Calculated properties

When monoclinic TbH2O2Cl [P2_1/m] is calculated with HSE03 (remark: not the ground state), the calculated energy gap is 4.93 eV.

When monoclinic ZnBeTe2 (010) [Cm] (slab thickness = 8.2 Å) is calculated with HISS, the calculated energy gap is 3.01 eV.

We ran DFT (PBEsol) on tetragonal ZnNiTi4 (110) [P4/mmm] (slab thickness = 6.3 Å) and found that its calculated energy gap is 0.00 eV.

We ran HSE06 hybrid DFT on hexagonal Zn2CuIrBa4 (11-20) [P-6m2] (slab thickness = 8.9 Å) and found that its calculated energy gap is 0.00 eV.

When rhombohedral BiHg3AgO6 [R-3c] is calculated with BLYP, the calculated energy gap is 0.30 eV.

When Ca2PdPtIn [C2] is calculated with DFT-LDA, the calculated energy gap is 0.00 eV.

We ran HSE06 hybrid DFT on the (110) surface of Mg3Pd2In [P4/mmm] (4.4 Å film) and found that its calculated energy gap is 0.00 eV.

When a sheet of TaWS3Se [Pm] (2 layers) is calculated with rVV10, the calculated energy gap is 0.00 eV.

When orthorhombic PdSr2O4 (010) [Pbam] (slab thickness = 4.9 Å) is calculated with HSE06 hybrid DFT, the calculated energy gap is 2.21 eV.

We ran HSE12s on monoclinic Pd2PtCo3 (100) [C2/m] (slab thickness = 21.9 Å) and found that its calculated energy gap is 0.00 eV.

When a two-dimensional crystal of monoclinic Zr4Se3Te5 [Pm] (2 layers thick) is calculated with rev-vdW-DF2, the calculated energy gap is 0.00 eV.

When PdSi [P4/nmm] is calculated with r2SCAN+rVV10, the calculated energy gap is 0.00 eV. Experiment gives PdSi (B31, Pnma) a band gap of 0 eV (a metal, no gap).

We ran HSE12s on orthorhombic Ni2SrSi (100) [Pmmn] (slab thickness = 7.9 Å) and found that its calculated energy gap is 0.00 eV.

We ran PBEsol+DMFT on orthorhombic Pd2Co [Immm] and found that its calculated energy gap is 0.00 eV.

We ran HSE06 hybrid DFT on a thin (100)-oriented layer of Y2Ge3N4O3 (around 8 Å in thickness, indices relative to the ordered structure's axes, outermost N exchanged for Sb) and found that its calculated energy gap is 0.69 eV.

We ran optB88-vdW on rhombohedral Bi4Pd4TeSe3 [R3] and found that its calculated energy gap is 0.00 eV.

When trigonal TlScGeBr6 (11-20) [P312] (slab thickness = 7.0 Å) is calculated with HSE06 hybrid DFT, the calculated energy gap is 4.03 eV.

When orthorhombic Ge3Sn2C3 [Fmm2] is calculated with revTPSS, the calculated energy gap is 0.00 eV.

When monoclinic CaSr5O6 [C2/m] is calculated with DFT-LDA, the calculated energy gap is 3.13 eV.

We ran r2SCAN meta-GGA on a (100) film of SrMgAg (about 9 Å thick (on the ordered crystal's own axes), with Hg for the outermost Ag) and found that its calculated energy gap is 0.00 eV.

We ran rVV10 on monoclinic Ti6CN3 (001) [P2_1/m] (slab thickness = 8.3 Å) and found that its calculated energy gap is 0.00 eV.

When orthorhombic SnInZr [Cmcm] is calculated with r2SCAN+SOC, the calculated energy gap is 0.00 eV.

When a thin (100)-oriented layer of CoScC2 (thickness ≈ 12 Å) is calculated with HSE06 hybrid DFT, the calculated energy gap is 0.00 eV.

We ran HSE06 hybrid DFT on tetragonal Pd3V2 (110) [I4/mmm] (slab thickness = 3.8 Å) and found that its calculated energy gap is 0.00 eV.

When CaMgTi2O6 [Pmn21] is calculated with WC, the calculated energy gap is 2.56 eV.

We ran MS-B86bl on Tb2Ni2Sn [P4/mbm] and found that its calculated energy gap is 0.00 eV.

We ran MN15 on monoclinic KRbTeBr4I2 [Cm] and found that its calculated energy gap is 3.91 eV.

When hexagonal Al3Cu2NiZr3 (10-10) [P-62m] (slab thickness = 22.5 Å) is calculated with HISS, the calculated energy gap is 0.00 eV.

We ran WC on the (110) face of tetragonal InAsO4 (indium arsenate) [I4_1/amd] (slab thickness = 9.7 Å) and found that its calculated energy gap is 1.81 eV.

When tetragonal CoMoTi2 [P4/mmm] is calculated with rev-vdW-DF2, the calculated energy gap is 0.00 eV.

We ran HSE06 hybrid DFT on a two-dimensional crystal of orthorhombic CrInS3 [Cmc2_1] (2 layers thick) and found that its calculated energy gap is 1.95 eV.

We ran HSE06 hybrid DFT on monoclinic InHgCuTe3 (010) [Cm] (slab thickness = 6.7 Å) and found that its calculated energy gap is 1.45 eV.